Calculated properties

PBEsol predicts that SrYAgIn [I-4m2] has a density of states N(E) averaged over approximately EF ± 0.4 eV of 0.634 states/eV per atom.
r2SCAN gives Ti substituting for Mo in Hf2MoZn2 [Cmmm] (1 in 7) a density of states N(E) averaged over approximately EF ± 0.4 eV of 0.719 states/eV per atom.
r2SCAN predicts that Pt_{Pd} in hexagonal LaPdGa [P-6m2] (8.33% Pt substitution) has a density of states N(E) averaged over approximately EF ± 0.4 eV of 0.704 states/eV per atom.
r²SCAN+SOC predicts that MgNbPt2 [P4/mmm] has a density of states N(E) averaged over approximately EF ± 0.4 eV of 0.405 states/eV per atom.
BEEF-vdW gives Sn_{Ge} in orthorhombic CoNiGe4 [Fmmm] (1 out of 16) a density of states N(E) averaged over approximately EF ± 0.4 eV of 0.408 states/eV per atom.
r²SCAN+D3(BJ) predicts that orthorhombic TaNb3Pt12 [Fmm2] has a density of states N(E) averaged over approximately EF ± 0.4 eV of 0.542 states/eV per atom.
PBEsol predicts that tetragonal VNbO4 [I-4m2] has a density of states N(E) averaged over approximately EF ± 0.4 eV of 0.537 states/eV per atom, a near-EF spin polarization of 87.69 % and a maximum spin magnetic moment on a single atom of 1.434 Bohr magnetons.
OFR2 gives Cd substituting for Nb in A15 Nb3Al [Pm-3n] (1 in 24) a density of states N(E) averaged over approximately EF ± 0.4 eV of 1.028 states/eV per atom.
BEEF-vdW predicts that tetragonal Y2SbTe [P4/mmm] (remark: doubtful) has a density of states N(E) averaged over approximately EF ± 0.4 eV of 0.393 states/eV per atom.
PBEsol predicts that v_{Y}⁰ in tetragonal Y2Pt2Bi [P4/mbm] (supercell of 30 atoms) has a density of states N(E) averaged over approximately EF ± 0.4 eV of 0.450 states/eV per atom.
rVV10 gives Va_{Ti}⁰ in rhombohedral Ti3VTe8 [R-3m] (supercell of 24 atoms) a density of states N(E) averaged over approximately EF ± 0.4 eV of 0.629 states/eV per atom, a near-EF spin polarization of 21.40 %, a M_tot per cell of 2.388 Bohr magnetons and a maximum spin magnetic moment on a single atom of 1.480 Bohr magnetons.
r2SCAN gives Al_{Ni} in hexagonal GdNiP [P6_3/mmc] (1 out of 12) a density of states N(E) averaged over approximately EF ± 0.4 eV of 0.394 states/eV per atom, a near-EF spin polarization of 23.45 %, a M_tot per cell of 87.2 Bohr magnetons and a maximum spin magnetic moment on a single atom of 7.180 Bohr magnetons.
LDA predicts that Sr3MgN [Pm-3m] has a density of states N(E) averaged over approximately EF ± 0.4 eV of 0.822 states/eV per atom.
r²SCAN+SOC predicts that Na_{Cu} in cubic Pt7Cu [Fm-3m] (1 out of 4) has a density of states N(E) averaged over approximately EF ± 0.4 eV of 1.039 states/eV per atom.
HISS gives 6R-TaS2 [R3m] (remark: doubtful: a reported test of magnetic order or of stability may not show what is said of it) a density of states N(E) averaged over approximately EF ± 0.4 eV of 0.414 states/eV per atom.
PBEsol predicts that As_{Ta} in tetragonal TaPd [P4/nmm] (1 out of 16) has a density of states N(E) averaged over approximately EF ± 0.4 eV of 0.528 states/eV per atom.
vdW-DF2 predicts that v_{Ga}⁰ in trigonal Ti3Co2Ga3 [P31m] (supercell of 24 atoms) has a density of states N(E) averaged over approximately EF ± 0.4 eV of 0.685 states/eV per atom.
PBEsol predicts that tetragonal Rb2AuBr4 [P4/mmm] has a density of states N(E) averaged over approximately EF ± 0.4 eV of 0.305 states/eV per atom, a Hill shear modulus of 6.24 GPa, a Young's modulus E in the Hill approximation of 15.79 GPa, an elastic modulus C11 of 18.94 GPa, an elastic modulus C12 of 8.03 GPa and an elastic modulus C13 of 7.06 GPa.
TASK predicts that N_{i}⁰ in monoclinic WMo3 [P2/m] (supercell of 32 atoms) has a density of states N(E) averaged over approximately EF ± 0.4 eV of 0.567 states/eV per atom.
r²SCAN+SOC predicts that LaNiGe3 [I4mm] has a density of states N(E) averaged over approximately EF ± 0.4 eV of 0.250 states/eV per atom.
MS0 gives v_{B}⁰ (site 1 of 3) in hexagonal CrB2 [P6_3/mmc] (supercell of 48 atoms) a density of states N(E) averaged over approximately EF ± 0.4 eV of 0.379 states/eV per atom.
HSE06 predicts that Ni_{Co} (site 3 of 3) in orthorhombic RuCo5Al6 [Cmmm] (5% Ni substitution) has a density of states N(E) averaged over approximately EF ± 0.4 eV of 0.132 states/eV per atom.
r²SCAN-L gives cubic YbPd2 [Fd-3m] a density of states N(E) averaged over approximately EF ± 0.4 eV of 0.493 states/eV per atom.
vdW-DF3-opt1 gives rhombohedral Au3CuSn3 [R-3] a density of states N(E) averaged over approximately EF ± 0.4 eV of 0.350 states/eV per atom.